First-principles data

| crystal | space group | case | theory | remark | result |
|---|---|---|---|---|---|
| tetragonal CaCdSi | P4/nmm | using the CaMgSi cell parameters | AM05 | - | near-Fermi-level density of states (DOS, window half-width ≈ 0.2 eV) 0.221 states/eV per atom |
| Nd2Ni2Ga | Immm | - | DFT-r2SCAN | - | cell volume per atom 19.4 A^3/atom |
| cubic Ba3GeO | Pm-3m | - | DFT-PBEsol | - | cell volume per atom 29.9 A^3/atom |
| Mg2CuGaSe4 | I-42m | - | DFT-r2SCAN | - | softest optical mode frequency at q = 0 (negative if unstable) 68.06 cm^-1; κ_l,avg (300 K) 6.154 W/m·K; in-plane (⊥ c) lattice thermal conductivity at room temperature 6.308 W/m·K; lattice thermal conductivity in the c direction at room temperature 5.847 W/m·K; direction-averaged lattice contribution to the thermal conductivity at room temperature with every element isotopically pure 6.272 W/m·K |
| orthorhombic iron tetrafluoride | Cmmm | uniaxial strain ε = -0.75% along [100] | r2SCAN+rVV10 | not the ground state | magnetization M 0.00 μ_B/atom |
| tetragonal Ni2Sc3Zn | P4/mmm | - | SevenNet-l3i5 (machine-learned potential) | - | ΔH_f -0.48 eV per atom |
| tetragonal CdMg5Sn2Zn4 | I4/mmm | - | DFT-r2SCAN | - | cell volume per atom 19.6 A^3/atom |
| orthorhombic AgPdSc | Cmcm | - | BLYP | - | near-Fermi-level density of states (DOS, window half-width ≈ 0.2 eV) 0.532 states/eV per atom |
| triclinic LiSe8 | P-1 | - | rVV10 | - | calculated band-gap energy 0.00 eV |
| monoclinic Ga3In2P4Sb | Cm | using the Ga3In2As4Sb cell parameters | DFT-PBEsol | - | softest optical mode frequency at q = 0 (negative if unstable) 56.15 cm^-1 |
| orthorhombic strontium stannate | Imma | +4.5% [001]/[100] shear strain | DFT (LDA) | - | E(ε) − E(0) 3.297 meV atom⁻¹; shear stress 1.992 GPa |
| Sc2GaAl2N5 | R3m | - | r2SCAN+D3(BJ) | - | electron band mass 0.47 m0 |
| hexagonal Al6CoGa2 | P-62m | - | DFT (LDA) | - | near-Fermi-level density of states (DOS, window half-width ≈ 0.2 eV) 0.259 states/eV per atom |
| orthorhombic Si2TaTi | Amm2 | - | DFT-r2SCAN | - | ΔH_f -0.64 eV per atom |
| hexagonal GeMn2 | P63/mmc | (0001)-plane biaxial strain: +1%, cell clamped out of plane | WC | - | magnetization M 1.81 μ_B/atom |
| tetragonal CaGeRu2Si | I4mm | - | DFT-PBEsol | - | softest optical mode frequency at q = 0 (negative if unstable) 151.9 cm^-1; basal-plane resistivity due to electron-phonon scattering at room temperature 19.89 micro-ohm cm; phonon contribution to the c-axis resistivity at room temperature 53.66 micro-ohm cm; λ_e-ph 0.196; mean free path l_e of conduction electrons at room temperature 9.646 nm |
| Cd4ZnSTe4 | R3m | -1% biaxial strain in the (11-20) plane | r2SCAN0 | - | cell volume per atom 31.1 A^3/atom |
| trigonal O6Ru2Sr | P-31m | (10-10) biaxial strain, ε = +0.8% | DFT-PBEsol | - | cell volume per atom 13.5 A^3/atom |
| BaSrMgP2 | Cm | - | vdW-DF3-opt2 | - | ΔH_mix relative to Ba2MgP2 (Cmc21) and Sr2MgP2 (Cmc21) 9.779 meV atom⁻¹ |
| trigonal LaLiSTe | P3m1 | - | DFT-HSE06 | - | softest optical mode frequency at q = 0 (negative if unstable) 85.60 cm^-1 |
| cubic scandium monoselenide | F-43m | - | DFT-HSE06 | - | near-Fermi-level density of states (DOS, window half-width ≈ 0.2 eV) 0.461 states/eV per atom; mean magnitude of the group velocity on the Fermi surface 5.740 10⁵ m/s |
| rhombohedral SSc2Te2 | R-3m | - | MACE-MPA-0 (machine-learned potential) | doubtful: it includes the strain energy of another functional's geometry | ΔH_f -1.36 eV per atom |
| orthorhombic BrILu2S2 | Pmm2 | - | HSE06+D3 | - | lattice constant a 4.022 Å; b 5.262 Å; unit-cell parameter c 8.866 Å; calculated density 5.494 g/cc; average nearest-neighbour interatomic distance 2.734 Å |
| Mg4Zn2In | R-3m | - | PET-MAD-S 1.6 (machine-learned potential) | - | bulk modulus B 44 GPa |